DFT results

| Crystal | Symmetry | Case | Theory | Remark | Result |
|---|---|---|---|---|---|
| NbV₃Ni₂ | Fmm2, orthorhombic | on the lattice of Ta3NbNi2 | PET-OMat-S (machine-learned potential) | without LO-TO splitting | highest optical phonon frequency at Γ 303 cm^-1 |
| Hf₃N₂ | R3m, rhombohedral | - | r2SCAN+rVV10 | - | near-Fermi-level density of states (DOS, window half-width ≈ 0.2 eV) 0.528 states/eV per atom |
| TaPt | P4/nmm, tetragonal | +3% biaxial strain in the (100) plane | r2SCAN | - | lattice constant c 6.149 angstrom; density ρ 18.36 g/cc; avg. NN distance r_NN 2.695 angstrom; minimum distance from Ta to its nearest neighbors 2.695 angstrom; maximum distance from Ta to its first-shell neighbors 3.446 angstrom; strain perpendicular to the (100) plane -4.011 % |
| Y₂LuAlO₆ | R-3, rhombohedral | - | SevenNet-l3i5+D3(BJ) (machine-learned potential) | - | formation energy per atom -3.45 eV atom⁻¹ |
| InGa3N3As | Cm | +3% biaxial strain in the (010) plane | PBEsol | - | lowest optical phonon frequency at Γ (imaginary shown as negative) 73.84 cm^-1 |
| L12 MnNi₃ | Pm-3m, cubic | +1.6% biaxial strain in the (001) plane | HSE12s | doubtful | lowest optical phonon frequency at Γ (imaginary shown as negative) 177.4 cm^-1 |
| Pd₃IrGeSi₃ | R3, rhombohedral | - | r2SCAN | - | density ρ 9.757 g/cc; avg. NN distance r_NN 2.506 angstrom; a-axis length 6.857 angstrom; lattice constant c 8.381 angstrom; average Pd-site bond length (13 nearest neighbors) 2.789 angstrom |
| CaBeSi₂As₄ | I-4, tetragonal | - | PET-MAD-S 1.6 (machine-learned potential) | - | bulk modulus 59 GPa |
| L10 CoPt | P4/mmm | - | MACE-MPA-0 (machine-learned potential) | without LO-TO splitting | highest optical phonon frequency at Γ 190 cm^-1 |
| AgRhF₄ | Cmmm, orthorhombic | - | r2SCAN+D3(BJ) | - | cell volume per atom 14.5 Å³/atom |
| YAlCO | R-3m, rhombohedral | - | LDA | - | cell volume per atom 12.8 Å³/atom |
| HfAgNiAl | P63mc | - | PBEsol | - | formation energy per atom -0.36 eV atom⁻¹ |